DFT results

| crystal | symmetry | case | functional | remark | result |
|---|---|---|---|---|---|
| Sn2FeZr4Hf2 | Amm2 | - | DFT (PBEsol) | - | mean density of states in a window of roughly ±0.4 eV centred on EF 0.969 states/eV per atom; energy of mixing ΔE_mix (reference states: Zr6FeSn2 and Hf6FeSn2, both in space group P-62m) 20.85 meV atom⁻¹ |
| CrRbCl3 | C2/c | neutral Cl-site vacancy (site 3 of 3), cell size N_atoms = 40 | RS-DDH | not the ground state | theoretical HOMO-LUMO gap 1.659 eV; net spin magnetisation per cell 33 μB; highest spin moment of any atom 4.069 μB |
| Si7C | Cm | - | DFT (r2SCAN) | - | unit-cell parameter a 17.45 Å; b lattice parameter 14.50 Å; lattice parameter c 12.07 Å |
| Pt4ZnAl3 | I4/mmm | - | vdW-DF3-opt1 | - | mean density of states in a window of roughly ±0.2 eV centred on EF 0.422 states/eV per atom |
| Ba2Zn2SiSn | P-6m2 | - | HISS | - | theoretical band gap 0.00 eV |
| TiRu4Rh3 | Pmm2 | - | DFT (PBEsol) | - | average volume per atom 13.6 Å3/atom |
| Ga3InPAs3 | P3m1 | Se replacing P, 1/4 substitution | hybrid DFT (HSE06) | doubtful | substitution energy E_sub 0.46 eV |
| Ni2MgSb(110) | Fm-3m | 4.3 Å slab | PBEsol+DMFT | - | largest lasting magnetic moment of any d shell in the paramagnetic regime 0.072 μB; highest instantaneous on-site magnetic moment of the d electrons 0.903 μB; ratio of the quasiparticle effective mass to the band mass 1.322 |
| AgLaCa2F8 | I4/mmm | Y replacing Ca, 1/4 substitution | DFT (r2SCAN) | doubtful | net spin magnetisation per cell 0.333 μB; highest spin moment of any atom 0.033 μB |
| PdNi3 | R-3m | (10-10) surface, 3.7 Å film | SOGGA | - | magnetic moment 0.65 μ_B/atom |
| SnZrSSe3 | Pm | sheet, 1 monolayer | DFT (r2SCAN) | - | theoretical minimum direct energy gap 1.326 eV |
| AuCu2AlS4 | I-42m | neutral Al vacancy, 32-atom cell, from the pure elements | DFT (PBEsol) | - | defect formation energy 4.19 eV |
| AlHg2CuSe4 | I-4 | Ga replacing Al, 1/4 substitution | hybrid DFT (HSE06) | - | theoretical width of the largest electronic gap close to EF 0.765 eV; theoretical HOMO-LUMO gap 0.765 eV |
| Ga2Ti | I41/amd | - | DFT (PBEsol) | - | E_form -0.51 eV per atom |
| Sc3Si(100) | Pnma | 10.7 Å slab | DFT (PBEsol) | - | WF 3.62 eV |
| CoRb2S2 | Ibam | Sr replacing Rb, 1/12 substitution | DFT (r2SCAN) | not the ground state | theoretical width of the largest electronic gap close to EF 0.523 eV; theoretical HOMO-LUMO gap 0.523 eV |
| KHSe3 | P-1 | - | hybrid DFT (HSE06) | doubtful: it includes the strain energy of another functional's geometry | E_form -0.40 eV per atom |
| Ga2InAs3 | P31m | - | r2SCANh+SOC | - | theoretical width of the largest electronic gap close to EF 0.755 eV; theoretical HOMO-LUMO gap 0.755 eV |
| Ba2OsH6 | Fm-3m | (111) surface, 9.2 Å film | hybrid DFT (HSE06) | - | ionization energy 3.21 eV |
| beta-niobium hemicarbide | - | W replacing Nb, 1/18 substitution | hybrid DFT (HSE06) | - | mean density of states in a window of roughly ±0.4 eV centred on EF 0.307 states/eV per atom |
| Mg2Cd5ZnS8 | Cm | neutral Zn-on-Cd antisite (site 1 of 5), 32-atom cell, from the pure elements | PET-MAD-S 1.6 (machine-learned potential) | - | defect formation energy -0.25 eV |
| Y6C2NTe3(010) | C2/m | 5.6 Å slab | DFT (r2SCAN) | - | mean density of states in a window of roughly ±0.2 eV centred on EF 0.514 states/eV per atom |
| GaIn2Ba(010) | Amm2 | 10.1 Å slab | hybrid DFT (HSE06) | doubtful: it includes the strain energy of another functional's geometry | surface energy σ 0.45 J m-2 |
| ordered Sc2S0.5Te2.5 | P-1 | - | DFT (r2SCAN) | - | unit-cell parameter a 4.013 Å; b lattice parameter 8.190 Å; lattice parameter c 9.032 Å |